Task: estimate the PBEsol result for a neutral vacancy on the Ga sublattice (site 1 of 4) in InGa4NAs4 in R3m (supercell of 40 atoms).
Answer: theoretical E_LUMO − E_HOMO 0.000 eV

Task: estimate the TASK result for a neutral native Lu interstitial in La2YLuO6 in R3 (supercell of 30 atoms).
Answer: theoretical E_LUMO − E_HOMO 0.000 eV

Q: What does HSE06 give for an As-for-Te substitution (next to 1 Cd and 3 Zn) in CdZn2Te3 in Cmc2_1 (1-in-18 replacement)?
A: The theoretical E_LUMO − E_HOMO is 0.000 eV.

Task: estimate the GW (G₀W₀@r2SCAN) result for a Fe-for-Ga substitution in hexagonal YGaO3 in P6_3cm (1-in-6 replacement).
Answer: theoretical E_LUMO − E_HOMO 3.649 eV

Q: What does HSE06 give for Ga7AlAsSb7 in R3m?
A: The theoretical E_LUMO − E_HOMO is 0.053 eV.

Q: What does HSE06 give for a Si-for-As substitution (site 2 of 3) in CuSn2As3 in Cc (1-in-18 replacement)?
A: The theoretical E_LUMO − E_HOMO is 0.000 eV.

Q: What does mBEEF give for a Ti-for-Sc substitution in ScRhZn4 in F-43m (1-in-4 replacement)?
A: The theoretical E_LUMO − E_HOMO is 0.000 eV.

Task: estimate the DD-RSH-CAM result for a Sn-for-Bi substitution (14-fold site) in Sr8Bi4OF2 in I4/mmm (1-in-8 replacement).
Answer: theoretical E_LUMO − E_HOMO 0.000 eV

Q: What does r2SCAN+D4 give for a neutral vacancy on the As sublattice (next to 3 Cu) in Sr2AgCuAs2 in P-6m2 (supercell of 24 atoms) (remark: doubtful: the moment doesn't fit the electron count, so bands are partly filled on this k-mesh)?
A: The theoretical E_LUMO − E_HOMO is 0.000 eV.

Task: estimate the CAM-B3LYP result for a neutral vacancy on the N sublattice (site 3 of 3) in SrLa2P2N6 in P-1 (supercell of 33 atoms).
Answer: theoretical E_LUMO − E_HOMO 3.130 eV, net magnetic moment of the simulation cell (spin only) 1 Bohr magnetons and max. atomic spin moment m_s 0.126 Bohr magnetons

Q: What does HSE12s give for a N-for-P substitution (next to 4 In) in In2Ga5P3Sb4 in Cm (1-in-9 replacement)?
A: The theoretical E_LUMO − E_HOMO is 0.000 eV.

Task: estimate the PBEsol result for a Sn-for-Sb substitution (site 1 of 3) in In7P2As2Sb3 in P1 (1-in-6 replacement).
Answer: theoretical E_LUMO − E_HOMO 0.000 eV

Task: estimate the r2SCAN result for an I-for-Te substitution (site 2 of 4) in Sb6S2Te7 in C2/m (1-in-21 replacement).
Answer: theoretical E_LUMO − E_HOMO 0.000 eV

Q: What does LDA give for KGa in Pnma?
A: The theoretical E_LUMO − E_HOMO is 0.000 eV.

Q: What does HSE06 give for Ru substituting for Hf in 1T-HfSe2 in P-3m1 (25% Ru) (remark: doubtful: the k-mesh, or the interpolation on it, may be too coarse)?
A: The theoretical E_LUMO − E_HOMO is 0.071 eV.

Task: estimate the rev-vdW-DF2 result for neutral antisite Al on the Sb sublattice (next to 1 Al and 3 In) in InAl2PSb2 in P3m1 (supercell of 54 atoms).
Answer: theoretical E_LUMO − E_HOMO 0.000 eV

Q: What does HSE06 give for a P-for-C substitution (4-fold site) in Al6C3N2 in R-3m (1-in-12 replacement)?
A: The theoretical E_LUMO − E_HOMO is 0.000 eV.

Task: estimate the HSE06 result for a Se-for-As substitution (site 2 of 2) in In4P2AsSb in Cm (1-in-6 replacement).
Answer: theoretical E_LUMO − E_HOMO 0.000 eV

Q: What does HSE06 give for a neutral vacancy on the Ge sublattice (site 3 of 3) in Ge5Si7 in P2 (supercell of 48 atoms)?
A: The theoretical E_LUMO − E_HOMO is 0.000 eV.

Task: estimate the HSE06 result for a Sn-for-Cu substitution in stannite Cu2HgSiTe4 (1-in-8 replacement).
Answer: theoretical E_LUMO − E_HOMO 0.000 eV

Task: estimate the HSE06 result for a Se-for-Sb substitution in CsSnSb in P3m1 (1-in-9 replacement).
Answer: theoretical E_LUMO − E_HOMO 0.000 eV

Task: estimate the MS-B86bl result for BiSb3Te3 in C2/m.
Answer: theoretical E_LUMO − E_HOMO 0.000 eV

Task: estimate the PBEsol0 result for a Pb-for-Bi substitution in CsBiO2 in C2/c (1-in-8 replacement).
Answer: theoretical E_LUMO − E_HOMO 2.000 eV, net magnetic moment of the simulation cell (spin only) 1 Bohr magnetons and max. atomic spin moment m_s 0.179 Bohr magnetons

Task: estimate the r2SCAN result for a neutral vacancy on the Pd sublattice (next to 2 S and 2 Se) in Pd2SeS3 in P2_1 (supercell of 24 atoms).
Answer: theoretical E_LUMO − E_HOMO 0.000 eV